According to r2SCAN+rVV10, hafnium carbodiimide (Pnnm, No. 58) has a shear modulus of 20 GPa and an elastic modulus (E) of 44 GPa.

According to r2SCAN meta-GGA, boron monoxide (I4̄2d, No. 122) has a net magnetic moment μ of 0.00 μB per atom.

At the HSEsol level, ordered In₀.₅Al₀.₅P (Pna2₁, No. 33) shows a calculated E_gap of 2.44 eV. When In0.5Al0.5P (alloy, F-43m) is measured, the smallest direct gap is 2.61 eV (film, 6e+17 carriers per cm³, p-type cladding layer in laser structure, photoreflectance).

At the r2SCANh level, GaAl₂Si₄As₃ (R3m, No. 160) shows a calculated E_gap of 1.29 eV.